First-principles data

crystal & symmetry & case & method & remark & average volume per atom [Å3/atom] \\
\hline
Na$_{3}$H$_{2}$At & No. 139 & under biaxial strain of -2% in the (001) plane & rev-vdW-DF2 & - & 20.9 \\
Mo$_{2}$TiTa & No. 65 & - & EAM (force field) & - & 16.6 \\
Al$_{2}$Ga$_{3}$InN$_{6}$ & No. 8 & - & hybrid DFT (HSE06) & - & 11.7 \\
Al$_{3}$Cu$_{6}$Sr$_{2}$Ba & No. 12 & - & MACE-MPA-0 (machine-learned potential) & - & 22.4 \\
Rh$_{2}$FeNb$_{3}$ & No. 123 & - & DFT (r2SCAN) & doubtful & 15.3 \\
V$_{2}$WNbSi$_{4}$ & No. 25 & - & DFT (r2SCAN) & - & 14.2 \\
FeCa$_{2}$BaO$_{5}$ & No. 71 & - & DFT (r2SCAN) & - & 13.4 \\
magnesium zirconium trioxide & No. 74 & - & DFT (r2SCAN) & - & 11.8 \\
Zr$_{2}$Hf$_{4}$Mg$_{3}$ & No. 2 & pressure: 4 GPa & AM05 & - & 21.2 \\
BiTl$_{3}$Te$_{4}$ & No. 139 & - & DFT (PBEsol) & - & 32.1 \\
SnCs$_{2}$I$_{3}$Br & No. 107 & - & SevenNet-0 (machine-learned potential) & - & 53.1 \\
1T-HfS2 & P-3m1 & -4.5% uniaxial strain along [11-20] & rev-vdW-DF2 & - & 21.3 \\
AlGaBP$_{3}$ & No. 156 & pressure: 4 GPa & DFT (r2SCAN) & - & 16.8 \\
TiSiC$_{2}$ & No. 160 & - & r2SCAN+D3(BJ) & - & 11.6 \\
GaCuBeTe$_{3}$ & No. 8 & - & PBEsol+D3(BJ) & - & 24.2 \\
AlRu$_{2}$Hf & No. 166 & - & PET-OMat-S (machine-learned potential) & - & 15.3 \\